DFT (r2SCAN) gives Zr8Rh (I4/mmm) an ε2^inter(3 eV) of 13 and an ε2^inter(5 eV) of 9.5.
DFT (r2SCAN) gives NiCu (P-6m2) an ε2^inter(3 eV) of 10 and an ε2^inter(5 eV) of 5.0.
DFT (r2SCAN) predicts that Sc6GeTe5 (C2/m) has an ε2^inter(3 eV) of 7.3 and an ε2^inter(5 eV) of 8.7.
DFT (r2SCAN) gives Mg2RhSi (P63/mmc) an ε2^inter(0.5 eV) of 1.5, an ε2^inter(0.75 eV) of 18, an ε2^inter(1 eV) of 21, an ε2^inter(1.25 eV) of 17, an ε2^inter(1.5 eV) of 13 and an ε2^inter(2 eV) of 15.
DFT (r2SCAN) predicts that Nb5Rh (Cmmm) has an ε2^inter(3 eV) of 16 and an ε2^inter(5 eV) of 15.
DFT (r2SCAN) predicts that Mg2Au3In (P4/mmm) has an ε2^inter(0.5 eV) of 111, an ε2^inter(0.75 eV) of 81, an ε2^inter(1 eV) of 43, an ε2^inter(1.25 eV) of 41, an ε2^inter(1.5 eV) of 34 and an ε2^inter(2 eV) of 14.
DFT (r2SCAN) predicts that V2Mo6Cr (P-3m1) has an ε2^inter(3 eV) of 25 and an ε2^inter(5 eV) of 16.
DFT (r2SCAN) gives Zr3Ga2 (P4/mbm) an ε2^inter(3 eV) of 12 and an ε2^inter(5 eV) of 9.7.